First-principles data

compound; space group; case; theory; result
BaCaCr₂O₈; P3̄m1; CB electrons; r2SCAN+SOC; "S (300 K, doping 1e+18 cm⁻³) -765 μV K⁻¹; S (300 K, doping 1e+19 cm⁻³) -567 μV K⁻¹; S (300 K, doping 1e+20 cm⁻³) -369 μV K⁻¹; S (300 K, doping 1e+21 cm⁻³) -178 μV K⁻¹"
La₃Al; Pm3̄m; -; DFT (r2SCAN); phonon cutoff energy 23 meV
MgHfNi₂Bi₂; I4̄2d; T = 300 K; DFT (r2SCAN); "κL along a 7.6 W/m·K; lattice thermal conductivity along the b axis 7.6 W/m·K; c-axis phonon thermal conductivity kph 6.7 W/m·K"
Ag₂Ga₂GeO₆; C2/m; CB electrons; r2SCAN+SOC; "S (300 K, doping 1e+18 cm⁻³) -380 μV K⁻¹; S (300 K, doping 1e+19 cm⁻³) -192 μV K⁻¹; S (300 K, doping 1e+20 cm⁻³) -58 μV K⁻¹"
Ti₈CuAg₃; P4/mmm; -; DFT (r2SCAN); "temperature coefficient of resistance (TCR) at 300 K 0.37 % per K; volume resistivity at 77 K 5.8 μΩ cm; lowest 8 nm nanowire resistivity among the three axes at 300 K 45 μΩ cm; current-weighted MFP at 300 K 6.0 nm; Drude scattering time τ at 300 K 14 fs; Wiedemann–Franz electronic thermal conductivity at 300 K 19 W/m·K"
Sr3FeN3; Cmcm; at 300 K; DFT (r2SCAN); "50% thermal conductivity accumulation frequency 48 cm⁻¹; 90% thermal conductivity accumulation frequency 138 cm⁻¹"
SrAg2SnSe2S2; C2; -; HSE06+SOC; "intrinsic Seebeck coefficient along the direction of highest electrical conductivity at 600 K -195 μV K⁻¹; intrinsic Seebeck coefficient along the direction of highest electrical conductivity at 900 K -128 μV K⁻¹; S (undoped, second-best conducting axis, 600 K) 103 μV K⁻¹; S (undoped, second-best conducting axis, 900 K) 113 μV K⁻¹; thermoelectric power of the undoped crystal along its least conducting principal axis at 600 K -308 μV K⁻¹; thermoelectric power of the undoped crystal along its least conducting principal axis at 900 K -214 μV K⁻¹"
MgAg₄Al; Amm2; -; DFT (r2SCAN); "temperature coefficient of resistance (TCR) at 300 K 0.35 % per K; volume resistivity at 77 K 1.1 μΩ cm; lowest 8 nm nanowire resistivity among the three axes at 300 K 14 μΩ cm; current-weighted MFP at 300 K 17 nm; Drude scattering time τ at 300 K 13 fs; Wiedemann–Franz electronic thermal conductivity at 300 K 120 W/m·K"